Computed values

formula & system & method & remark & summed Bader partial charge of the atoms supplied by the gas (transition state) [e] & total Bader charge of the gas-derived atoms in the adsorbed product state [e] \\
\hline
α-cristobalite SiO$_{2}$(101) with 4.9 × 10¹⁴ Si-H cm⁻² & etch step (*O)3SiH + H2O(g) → (*O)2SiH(OH) + *OH (H2O breaking the Si-O back bond), 1.63 nm² cell & r2SCAN+rVV10 & charges from the smooth valence density & -0.07 & -0.10 \\